Computed values

crystal, system, theory, remark, result
Sb-doped Σ3 (111)[1-10] symmetric tilt grain boundary of fcc Cu, one segregated atom for every 0.66 nm² of boundary, GGA-PBEsol, only its sign in r2SCAN was checked against measurements, Rice-Wang change in the work of separation per solute atom (negative if embrittling) (solute at its most stable site on either fracture surface) -1.81 eV
Hf segregated at the Σ9 (221)[1-10] symmetric tilt grain boundary in bcc Mo, one segregated atom for every 0.89 nm² of boundary, r²SCAN, only its sign was checked against measurements, Rice-Wang change in the work of separation per solute atom (negative if embrittling) (solute at its most stable site on either fracture surface) 0.47 eV; change in the work of separation per area (solute at its most stable site on either fracture surface) 0.08 J/m²